Computed values

* LaMnSi2 (Cmcm), (010) surface, ending in Si over 2 Mn: r2SCAN work function 5.17 eV
* B2Rh5Sc2Ti (P4/mbm), (311) surface plane, terminated by 2 Rh over ScRhB: r2SCAN work function 4.27 eV
* O6Os2Rb (Fd-3m), (100) surface plane, terminated by RbO4 over O: r2SCAN work function 5.14 eV
* BaAgAuBi2 (P21/m), (010) surface, ending in BaAgAuBi2 over BaAgAuBi2: r2SCAN+rVV10 work function 3.89 eV
* Cu4Ge (I4/m), (121) surface plane, terminated by Cu4Ge over Cu4Ge: r2SCAN work function 4.85 eV
* MoNb15O41 (C2), (20-1) surface plane, terminated by O over half a layer of O, Mo, Nb, 3 O (out of 4 O) and Nb: r2SCAN work function 7.51 eV
* Ni3PtY4 (Pm), (101) surface plane, terminated by Y over Y, Ni and Pt: r2SCAN work function 2.64 eV
* Co2GaTi (Fm-3m), (111) surface plane, terminated by half a layer of Co over Ga: r2SCAN work function 4.15 eV
* Ca3Cu2Zn2As4 (P-3m1), (10-11) surface, ending in Ca (out of CaAs) over Cu, As (out of CaAs) and As: r2SCAN work function 2.78 eV
* YbTl (Pm-3m), (110) surface, ending in YbTl over YbTl: r2SCAN work function 3.56 eV
* PSe2Zr2 (R-3m), (0001) surface plane, terminated by Se over Zr: r2SCAN+rVV10 work function 5.46 eV
* CuO15V6 (P-1), (001) surface plane, terminated by Cu over 2 O, half a layer of O and 2 O: r2SCAN work function 5.84 eV
* NdMgSn (I4/mmm), (101) surface, ending in Mg over Nd: r2SCAN work function 3.40 eV
* CaNi2Si (P63/mmc), (10-10) surface, ending in half a plane of Si over CaNi2: r2SCAN work function 4.04 eV
* RhSi (P2_1/c), (001) surface plane, terminated by Rh over Si: r2SCAN work function 4.61 eV
* AuInTb (P-62m), (10-10) surface plane, terminated by In over Au: r2SCAN work function 4.41 eV